Computed values

Ti:HfO2 in the non-polar Pbcn phase, 18.8% Ti on cation sites (fully relaxed, single Hf26Ti6O64 SQS) was studied in r2SCAN meta-GGA (remark: not checked against measurements), where its total energy difference with respect to the polar Pca2_1 polymorph equals -32.4 meV per formula unit.
La:Hf0.5Zr0.5O2 in the antipolar Pbca phase, 6.25 cation% La, with compensating V_O on 1.56% of O sites (fully relaxed, single Hf15Zr15La2O63 SQS) was studied in DFT-LDA (remark: not checked against measurements), where its total energy difference with respect to the polar Pca2_1 polymorph equals -9.2 meV per formula unit.
ZrO2 + 3.12 at.% In + 3.12 at.% Ta (cation basis), orthorhombic Pbca, antipolar (fully relaxed, single Zr30InTaO64 SQS) was studied in r2SCAN+rVV10 (remark: not checked against measurements), where its total energy difference with respect to the polar Pca2_1 polymorph equals -14.4 meV per formula unit.
tetragonal (P42/nmc) ZrO2 with Al on 6.25% of the cation sites and F on 3.12% of the anion sites (stress-free, one quasi-random Zr30Al2O62F2 cell) was studied in HSE06 on r2SCAN+rVV10 geometries (remark: the same calculation in r2SCAN+rVV10 missed its lab check), where its total energy difference with respect to the polar Pca2_1 polymorph equals 7.1 meV per formula unit.
monoclinic Hf0.5Zr0.5O2, space group P21/c, doped with gallium (6.25% of cation sites) and containing 1.56% compensating oxygen vacancies (fully relaxed, single Hf15Zr15Ga2O63 SQS) was studied in r2SCAN+rVV10 (remark: not checked against measurements), where its total energy difference with respect to the polar Pca2_1 polymorph equals -33.6 meV per formula unit.
Within r2SCAN meta-GGA, antipolar orthorhombic HfO2 (Pbca) with 6.25 cat.% La, 3.12 cat.% Ce and charge-compensating oxygen vacancies (1.56% of O sites) (fully relaxed, single Hf29La2CeO63 SQS) (remark: not checked against measurements) is found to have a total energy difference with respect to the polar Pca2_1 polymorph of -7.3 meV per formula unit.
antipolar orthorhombic HfO2 (Pbca) with 6.25 cat.% Al, 3.12 cat.% Ce and charge-compensating oxygen vacancies (1.56% of O sites) (fully relaxed, single Hf29Al2CeO63 SQS) was studied in r2SCAN meta-GGA (remark: not checked against measurements), where its total energy difference with respect to the polar Pca2_1 polymorph equals -5.4 meV per formula unit.
tetragonal (P42/nmc) HfO2 with La on 12.5% of the cation sites and F on 6.25% of the anion sites (stress-free, one quasi-random Hf28La4O60F4 cell) was studied in HSE06 on r2SCAN+rVV10 geometries (remark: the same calculation in r2SCAN+rVV10 missed its lab check; the tetragonal cell is distorted, and is tetragonal only on average), where its total energy difference with respect to the polar Pca2_1 polymorph equals 14.4 meV per formula unit.
Within r2SCAN+rVV10, tetragonal (P42/nmc) ZrO2 with Dy on 12.5% of the cation sites and compensating vacancies on 3.12% of the O sites (stress-free, one quasi-random Zr28Dy4O62 cell) (remark: this method missed its lab check; a more distorted form of the stress-free polar phase is lower) is found to have a total energy difference with respect to the polar Pca2_1 polymorph of -53.7 meV per formula unit.
tetragonal (P42/nmc) Hf0.5Zr0.5O2 co-doped with Gd on 12.5% and Ti on 6.25% of the cation sites, with compensating vacancies on 3.12% of the O sites (fully relaxed, single Hf13Zr13Gd4Ti2O62 SQS) was studied in DFT-LDA (remark: the same calculation in r2SCAN+rVV10 missed its lab check; the polar phase is strongly distorted; the tetragonal cell is distorted, and is tetragonal only on average), where its total energy difference with respect to the polar Pca2_1 polymorph equals -28.4 meV per formula unit.
Within r2SCAN+rVV10, antipolar orthorhombic ZrO2 (Pbca) with 12.5 cat.% La, 6.25 cat.% Si and charge-compensating oxygen vacancies (3.12% of O sites) (fully relaxed, single Zr26La4Si2O62 SQS) (remark: not checked against measurements; the polar phase is strongly distorted) is found to have a total energy difference with respect to the polar Pca2_1 polymorph of -6.4 meV per formula unit.
Within HSE06 on r2SCAN+rVV10 geometries, tetragonal (P42/nmc) HfO2 with Al on 6.25% of the cation sites and F on 3.12% of the anion sites (stress-free, one quasi-random Hf30Al2O62F2 cell) (remark: the same calculation in r2SCAN+rVV10 missed its lab check) is found to have a total energy difference with respect to the polar Pca2_1 polymorph of 36.0 meV per formula unit.
P21/c Hf0.5Zr0.5O2 co-doped with 12.5% Gd and 6.25% Si on the cation sublattice, charge-compensated by vacancies on 3.12% of O sites (fully relaxed, single Hf13Zr13Gd4Si2O62 SQS) was studied in r2SCAN meta-GGA (remark: not checked against measurements; a more distorted form of the stress-free polar phase is lower), where its total energy difference with respect to the polar Pca2_1 polymorph equals -15.8 meV per formula unit.
Within DFT (PBEsol), aluminum and fluorine co-doped monoclinic HfO2 (P21/c) with cation-site and anion-site dopant fractions of 12.5% and 6.25% respectively (fully relaxed, single Hf28Al4O60F4 SQS) (remark: not checked against measurements; a more distorted form of the stress-free polar phase is lower) is found to have a total energy difference with respect to the polar Pca2_1 polymorph of -65.9 meV per formula unit.
gadolinium and tantalum co-doped tetragonal-phase Hf0.5Zr0.5O2 (P42/nmc), at 3.12% and 3.12% of cation sites, respectively (fully relaxed, single Hf15Zr15GdTaO64 SQS) was studied in r2SCAN meta-GGA (remark: the same calculation in r2SCAN+rVV10 missed its lab check), where its total energy difference with respect to the polar Pca2_1 polymorph equals 49.6 meV per formula unit.
P21/c ZrO2 co-doped with 12.5% Al and 6.25% Ti on the cation sublattice, charge-compensated by vacancies on 3.12% of O sites (fully relaxed, single Zr26Al4Ti2O62 SQS) was studied in DFT-LDA (remark: not checked against measurements), where its total energy difference with respect to the polar Pca2_1 polymorph equals -48.8 meV per formula unit.
Within r2SCAN+rVV10, tetragonal (P42/nmc) HfO2 with Al on 6.25% of the cation sites and compensating vacancies on 1.56% of the O sites, with the dopants filling adjacent cation planes in turn, normal to the polar phase's c axis (stress-free, Hf30Al2O63 cell) (remark: this method missed its lab check; the tetragonal cell is distorted, and is tetragonal only on average) is found to have a total energy difference with respect to the polar Pca2_1 polymorph of 19.3 meV per formula unit.
antipolar o-HfO2 (Pbca) with Sn substituted at 18.8% of the cation sites (fully relaxed, single Hf26Sn6O64 SQS) was studied in HSE06 on r2SCAN+rVV10 geometries (remark: not checked against measurements), where its total energy difference with respect to the polar Pca2_1 polymorph equals -2.8 meV per formula unit.
antipolar orthorhombic (Pbca) HfO2 with Si on 12.5% of the cation sites, with the dopants filling adjacent cation planes in turn, normal to the polar phase's a axis (no external stress, supercell composition Hf28Si4O64) was studied in r2SCAN meta-GGA (remark: not checked against measurements), where its total energy difference with respect to the polar Pca2_1 polymorph equals 50.2 meV per formula unit.
lanthanum and niobium co-doped tetragonal-phase Hf0.5Zr0.5O2 (P42/nmc), at 12.5% and 12.5% of cation sites, respectively (fully relaxed, single Hf12Zr12La4Nb4O64 SQS) was studied in HSE06 on r2SCAN+rVV10 geometries (remark: the same calculation in r2SCAN+rVV10 missed its lab check), where its total energy difference with respect to the polar Pca2_1 polymorph equals -41.8 meV per formula unit.
the tetragonal polymorph of ZrO2 (P42/nmc) with cerium replacing 3.12% of the host cations (fully relaxed, single Zr31CeO64 SQS) was studied in HSE06 on r2SCAN+rVV10 geometries (remark: the same calculation in r2SCAN+rVV10 missed its lab check), where its total energy difference with respect to the polar Pca2_1 polymorph equals 26.7 meV per formula unit.
Within DFT-LDA, the tetragonal polymorph of ZrO2 (P42/nmc) with carbon replacing 6.25% of the host cations (fully relaxed, single Zr30C2O64 SQS) (remark: the same calculation in r2SCAN+rVV10 missed its lab check; the tetragonal cell is distorted, and is tetragonal only on average) is found to have a total energy difference with respect to the polar Pca2_1 polymorph of 2.8 meV per formula unit.
Within r2SCAN meta-GGA, non-polar orthorhombic (Pbcn) HfO2 with Zr on 25% of the cation sites, with the dopants filling adjacent cation planes in turn, normal to the polar phase's b axis (stress-free, Hf24Zr8O64 cell) (remark: not checked against measurements) is found to have a total energy difference with respect to the polar Pca2_1 polymorph of 33.3 meV per formula unit.
Within HSE06 on r2SCAN+rVV10 geometries, P42/nmc tetragonal HfO2, Sc on 12.5% of cation sites, compensating O vacancies on 3.12% of O sites (fully relaxed, single Hf28Sc4O62 SQS) (remark: the same calculation in r2SCAN+rVV10 missed its lab check; the tetragonal cell is distorted, and is tetragonal only on average) is found to have a total energy difference with respect to the polar Pca2_1 polymorph of 11.1 meV per formula unit.
monoclinic HfO2, space group P21/c, doped with ytterbium (18.8% of cation sites) and containing 4.69% compensating oxygen vacancies (fully relaxed, single Hf26Yb6O61 SQS) was studied in DFT (PBEsol) (remark: not checked against measurements; the polar phase is strongly distorted; a more distorted form of the stress-free polar phase is lower), where its total energy difference with respect to the polar Pca2_1 polymorph equals -24.6 meV per formula unit.
HfO2 + 12.5 at.% Sc + 12.5 at.% Ta (cation basis), orthorhombic Pbca, antipolar (fully relaxed, single Hf24Sc4Ta4O64 SQS) was studied in HSE06 on r2SCAN+rVV10 geometries (remark: not checked against measurements), where its total energy difference with respect to the polar Pca2_1 polymorph equals -12.0 meV per formula unit.
Within r2SCAN meta-GGA, antipolar Pbca-Hf0.25Zr0.75O2 with 1.56% O-site vacancies that are not charge-compensated (fully relaxed, single Zr24Hf8O63 SQS) (remark: not checked against measurements) is found to have a total energy difference with respect to the polar Pca2_1 polymorph of -12.5 meV per formula unit.
antipolar orthorhombic (Pbca) HfO2 with Al on 12.5% of the cation sites and compensating vacancies on 3.12% of the O sites, with the dopants filling adjacent cation planes in turn, normal to the polar phase's b axis (stress-free, Hf28Al4O62 cell) was studied in r2SCAN meta-GGA (remark: not checked against measurements), where its total energy difference with respect to the polar Pca2_1 polymorph equals 11.0 meV per formula unit.
Within r2SCAN+rVV10, Hf0.5Zr0.5O2 + 12.5 at.% Sc + 12.5 at.% Ta (cation basis), orthorhombic Pbca, antipolar (fully relaxed, single Hf12Zr12Sc4Ta4O64 SQS) (remark: not checked against measurements) is found to have a total energy difference with respect to the polar Pca2_1 polymorph of -17.0 meV per formula unit.
Within DFT-LDA, tetragonal P42/nmc HfO2 with V substituting 12.5% of the cation sites and N substituting 6.25% of the anion sites (fully relaxed, single Hf28V4O60N4 SQS) (remark: the same calculation in r2SCAN+rVV10 missed its lab check; the tetragonal cell is distorted, and is tetragonal only on average) is found to have a total energy difference with respect to the polar Pca2_1 polymorph of 0.6 meV per formula unit.
gallium and niobium co-doped tetragonal-phase ZrO2 (P42/nmc), at 6.25% and 6.25% of cation sites, respectively (fully relaxed, single Zr28Ga2Nb2O64 SQS) was studied in r2SCAN meta-GGA (remark: the same calculation in r2SCAN+rVV10 missed its lab check), where its total energy difference with respect to the polar Pca2_1 polymorph equals 0.1 meV per formula unit.
Within r2SCAN meta-GGA, monoclinic (P21/c) HfO2 with Mg on 9.38% of the cation sites and compensating vacancies on 4.69% of the O sites (stress-free, one quasi-random Hf29Mg3O61 cell) (remark: not checked against measurements) is found to have a total energy difference with respect to the polar Pca2_1 polymorph of -52.5 meV per formula unit.